Calculated properties

With hybrid DFT (HSE06), we obtain for SrCa(O2)2 (C2, no. 5) a computed E_gap of 5.1 eV. With DFT (r2SCAN), we obtain for Nb6FeAl2 (P-62m, no. 189) a density of electronic states at εF of 0.60 per eV per atom. With DFT (r2SCAN), we obtain for LaAuIn (Pnma) a NN Au–In separation of 2.80 Å and a NN La–Au separation of 3.25 Å. With DFT (r2SCAN), we obtain for Sc4Rh3Ir (I4/mmm) a spectral width of the hyperbolic regime of 0.00 eV and an avg. Im ε_inter for λ from 800 to 2500 nm of 50. Calculations on Pd8Bi2As (C2/m) with DFT (r2SCAN) yield an occupation n_4d per Pd atom of 9.3, a palladium 4d band centre (filled states only, Fermi level at zero) of -2.75 eV, an occupation n_6s per Bi atom of 1.7, a bismuth 6s band centre (filled states only, Fermi level at zero) of -11.21 eV, an occupation n_6p per Bi atom of 3.1 and a bismuth 6p band centre (filled states only, Fermi level at zero) of -3.96 eV. Calculations on CoIrAl2 (P4/mmm, no. 123) with DFT (r2SCAN) yield a magnitude of the Co spin magnetic moment with spin-orbit coupling of 1.00 μ_B. With r²SCAN+U shifted to the HSE06 gap, we obtain for Sr5Co2F16 (Ccce, no. 68) a static refractive index n(0) of 1.50, an electronic dielectric constant of 2.26, a RI at 589 nm of 1.52, a zero-frequency electronic birefringence Δn(0) of 0.019, a Δn(589 nm) of 0.020 and an Abbe value of 48. Calculations on Ba6La2Fe4O15 (Cc) with r²SCAN+U yield an electron effective mass m* of 17.00 mₑ. Calculations on tetragonal Rh2CoSb with DFT (r2SCAN) yield a bulk modulus B of 201 GPa. Calculations on CrTiO3(OH) (Pmc2_1, no. 26) with r²SCAN+U yield a paramagnetic Curie temperature θp of -26 K. Calculations on Rb2YCl5 (Pnma, no. 62) with r²SCAN+rVV10 yield a Bader volume averaged over Rb sites of 26.2 Å3, a Bader volume averaged over Y sites of 14.2 Å3 and a Bader volume averaged over Cl sites of 31.8 Å3. With hybrid DFT (HSE06), we obtain for C6H8CuIN2 (P2_1/c, no. 14) a computed E_gap of 1.8 eV. Calculations on Cs2TlCrCl6 (Fm-3m, no. 225) with hybrid DFT (HSE06) yield a computed lowest direct bandgap of 3.21 eV and a computed fundamental gap including spin–orbit effects of 3.11 eV. With DFT (r2SCAN), we obtain for Hf2Au (I4/mmm, no. 139) a Hf 5d projected DOS at the Fermi level (states/eV per Hf atom) of 0.26 and an Au 5d projected DOS at the Fermi level (states/eV per Au atom) of 0.045. Calculations on Ag7In4Ga (C2/m, no. 12) with DFT (r2SCAN) yield a Re εr at 633 nm wavelength of -19 and an optical dielectric constant (imaginary part, 633 nm) of 23. With DFT (r2SCAN), we obtain for Sr2Cu4AlGe3 (P-4m2) a modulus of the aluminum nuclear quadrupole coupling e²Qq/h of 8.11 MHz and a highest nuclear quadrupole resonance frequency of aluminum of 2.43 MHz. With DFT (r2SCAN), we obtain for ScNiRuSn (F-43m, no. 216) a slope of ln(magnetic moment) vs. ln(volume) of 2.11 and a K of 155 GPa. With DFT (r2SCAN), we obtain for KAgF5 (C2/m) a shear modulus of elasticity of 16.9 GPa, a modulus of elasticity of 42.1 GPa, a Poisson's ratio of 0.25, a theoretical density of 3.90 g/cm3, a K of 21.8 GPa and a universal anisotropy factor AU of 4.1. Calculations on RbNa5Be8O11 (P-1, no. 2) with DFT (r2SCAN) yield a shear modulus of elasticity of 40.2 GPa, a modulus of elasticity of 102 GPa, a Poisson's ratio of 0.27, a theoretical density of 2.77 g/cm3, a K of 66.2 GPa and a universal anisotropy factor AU of 2.2. Calculations on LaCuSnSe3 (P2_1/m, no. 11) with r²SCAN+rVV10 yield a cell volume per atom of 26 Å³/atom. Calculations on Sr2Ni3CuAs4 (P-4m2, no. 115) with DFT (r2SCAN) yield a bare Drude plasma energy of 3.90 eV, a minimum unscreened plasma energy over polarizations of 3.02 eV, a lowest-energy plasmon of 15.42 eV, a Q_LSP (−ε′/ε″) at 633 nm of 0.72, a solar absorptivity of the opaque material of 44 % and a T_lum (film thickness 10 nm) of 60 %. Calculations on Sr2BiGaS5 (Cmc2_1, no. 36) with r²SCAN+rVV10 shifted to the HSE06 gap yield a static refractive index n(0) of 2.53, an electronic dielectric constant of 6.41, a RI at 589 nm of 2.71, a zero-frequency electronic birefringence Δn(0) of 0.069, a Δn(589 nm) of 0.082 and a photon energy hν at the 1 per micron onset of direct absorption of 2.73 eV. Calculations on Ac3CuGa2O9 (P-3m1, no. 164) with r²SCAN shifted to the HSE06 gap yield a computed onset energy in excess of the band gap Eg of 0.40 eV, a photon energy hν at the 10 per micron onset of direct absorption of 2.48 eV, a linear absorption coefficient (direct transitions, 589 nm) of 0.00 per μm and a maximum theoretical PV efficiency for a 0.5-micrometer-thick absorber (direct absorption only) of 12.3 %. Calculations on ZrNi5Al4 (P4/mmm, no. 123) with DFT (r2SCAN) yield a cell volume per atom of 13 Å³/atom.